Calculated properties

Al3PtPd (space group P3m1, no. 156) / r2SCAN meta-GGA / nearest neighbours (Pd–Al) 2.51 Å / nearest neighbours (Pt–Al) 2.51 Å
Ni2RuRh2 (space group P-3m1) / r2SCAN meta-GGA / nearest neighbours (Ni–Ni) 2.46 Å / nearest neighbours (Ni–Rh) 2.60 Å / nearest neighbours (Ru–Ru) 2.64 Å
Ni3Mo2P (space group P6_3/mmc, no. 194) / r2SCAN meta-GGA / nearest neighbours (Ni–P) 2.29 Å / nearest neighbours (Mo–Ni) 2.67 Å
CdSr2SbP (space group Cmc2_1, no. 36) / r2SCAN+rVV10 / nearest neighbours (Cd–P) 2.66 Å / nearest neighbours (Cd–Sb) 2.96 Å / nearest neighbours (Sr–P) 2.98 Å
Pt5HfSc4 (space group P4/mmm, no. 123) / r2SCAN meta-GGA / nearest neighbours (Hf–Pt) 2.82 Å / nearest neighbours (Sc–Pt) 2.83 Å
GaIn2Au6 (space group P-3m1, no. 164) / r2SCAN meta-GGA / nearest neighbours (Au–Ga) 2.59 Å / nearest neighbours (Au–In) 2.84 Å
ZnIr5Y2B2 (space group P4/mbm, no. 127) / r2SCAN meta-GGA / nearest neighbours (Ir–B) 2.23 Å / nearest neighbours (Ir–Zn) 2.70 Å / nearest neighbours (Y–B) 2.70 Å
InZnAg6Sr2 (space group C2/m, no. 12) / r2SCAN meta-GGA / nearest neighbours (Ag–Zn) 2.60 Å / nearest neighbours (Ag–In) 2.77 Å / nearest neighbours (Sr–Ag) 3.36 Å
Sr4Si2O7F2 (space group P21/c) / r2SCAN meta-GGA / nearest neighbours (Si–O) 1.62 Å / nearest neighbours (Sr–F) 2.43 Å / nearest neighbours (Sr–O) 2.46 Å
Sn2PtPdNi2 (space group P4mm, no. 99) / r2SCAN meta-GGA / nearest neighbours (Ni–Sn) 2.59 Å / nearest neighbours (Pt–Sn) 2.66 Å / nearest neighbours (Pd–Sn) 2.67 Å
Tl5Na3I8 (space group R-3m, no. 166) / r2SCAN+rVV10 / nearest neighbours (Na–I) 3.26 Å / nearest neighbours (Tl–I) 3.39 Å
GaAgLa2Se5 (space group Cmc2_1, no. 36) / r2SCAN+rVV10 / nearest neighbours (Ga–Se) 2.40 Å / nearest neighbours (Ag–Se) 2.63 Å / nearest neighbours (La–Se) 2.94 Å
SrPb3S4 (space group Cmmm) / r2SCAN+rVV10 / nearest neighbours (Sr–S) 2.97 Å / nearest neighbours (Pb–S) 2.98 Å
AlGaSb2 (space group P-4m2, no. 115) / r2SCAN+rVV10 / nearest neighbours (Ga–Sb) 2.65 Å / nearest neighbours (Al–Sb) 2.66 Å
Sn2PtSr3 (space group Pnma, no. 62) / r2SCAN meta-GGA / nearest neighbours (Pt–Sn) 2.73 Å / nearest neighbours (Sr–Pt) 3.21 Å
Hf2S (space group P-3m1) / r2SCAN meta-GGA / nearest neighbours (Hf–S) 2.59 Å
YLaCa2Te4 (space group P2/m, no. 10) / r2SCAN+rVV10 / nearest neighbours (Ca–Te) 3.10 Å / nearest neighbours (Y–Te) 3.13 Å / nearest neighbours (La–Te) 3.21 Å
GdLiCs2Cl6 (space group Fm-3m, no. 225) / r2SCAN+rVV10 / nearest neighbours (Li–Cl) 2.56 Å / nearest neighbours (Gd–Cl) 2.65 Å / nearest neighbours (Cs–Cl) 3.69 Å
Zn2Pd2Sc (space group R-3m, no. 166) / r2SCAN meta-GGA / nearest neighbours (Pd–Zn) 2.66 Å / nearest neighbours (Sc–Pd) 2.71 Å
KAuO (space group I4/mmm) / r2SCAN meta-GGA / nearest neighbours (Au–O) 2.03 Å / nearest neighbours (K–O) 2.70 Å
Bi3Mg3Ac (space group R-3, no. 148) / r2SCAN+rVV10 / nearest neighbours (Mg–Bi) 2.92 Å / nearest neighbours (Ac–Bi) 3.41 Å
AgTbSe2 (space group I4_1md, no. 109) / r2SCAN meta-GGA / nearest neighbours (Ag–Se) 2.83 Å / nearest neighbours (Tb–Se) 2.84 Å
Bi2Co (space group C2/m, no. 12) / r2SCAN+rVV10 / nearest neighbours (Co–Co) 2.47 Å / nearest neighbours (Co–Bi) 2.72 Å
BiSn4Se5 (space group I4) / r2SCAN+rVV10 / nearest neighbours (Sn–Se) 2.85 Å / nearest neighbours (Bi–Se) 2.98 Å